Calculated properties

* Cu2TeI5Br (P1): vdW-DF2 (remark: doubtful) hole eff. mass (directional harmonic avg.) 0.649 mₑ
* Hf2CN4 (P-3m1): GGA-PBEsol hole eff. mass (directional harmonic avg.) 1.341 mₑ, modulus of rigidity (Hill average) 33.11 GPa, Young's modulus E in the Hill approximation 93.52 GPa, elastic constant C11 234.6 GPa, elastic constant C12 165.4 GPa
* LiGaS2 (lithium thiogallate) (I-42d): GGA-PBEsol hole eff. mass (directional harmonic avg.) 0.582 mₑ, modulus of rigidity (Hill average) 21.60 GPa, Young's modulus E in the Hill approximation 56.19 GPa, elastic constant C11 66.17 GPa, elastic constant C12 30.61 GPa
* Na2ScInI6 (R3): r2SCAN+SOC (remark: doubtful) hole eff. mass (directional harmonic avg.) 1.296 mₑ